First-principles data

AMSET without the carriers' screening of phonons (r²SCAN's bands fitted to HSE06's, with spin-orbit coupling) predicts that Ba3Al2Sb4 in Pnnm (temperature: 900, bands: hse06, carriers: holes, doping: 19) has a Seebeck coefficient with 10¹⁹ holes per cm³ at 900 K by AMSET of 324 μV/K, a peak power factor with holes at 900 K by AMSET of 5.6 μW/(cm K²), a peak power factor with holes at 900 K by AMSET along the best axis of 14.6 μW/(cm K²), a ratio of the best axis's peak power factor with holes at 900 K by AMSET to the worst axis's at that doping of 13.5 and a peak figure of merit with holes at 900 K for an assumed lattice of 0.42.